Calculated properties

Crystal & System & Functional & Remark & ¹⁷O quadrupole coupling constant (C_Q) [MHz] \\
\hline
amorphous InGaZnO4 (cooled at 270 K/ps) & O atom (bonded to 3 In and 1 Zn; 3.13 Å from the defect) at an O vacancy (charge 0; the missing O was bonded to 2 In and 2 Zn; nearest metals Zn at 1.5 Å, Zn at 1.9 Å, In at 1.9 Å, In at 2.4 Å and Ga at 3.5 Å) & LAK on r2SCAN geometries & such values missed their lab check; a learned potential made the glass & -2.28 \\